{"formula": "amorphous phase of InGaZnO4 (270 K/ps quench)", "case": "O atom (neighbours Ga at 1.86 Å (which has 4 O), Ga at 1.90 Å (4 O), Zn at 2.10 Å (4 O)), defect-free, quenched sample 8", "xc": "HSE06 ΔSCF on r2SCAN geometries", "remark": "not checked against measurements; a learned potential made the glass", "O 1s chemical shift in binding energy, referenced to the average of all O sites in the defect-free film [eV]": 0.78}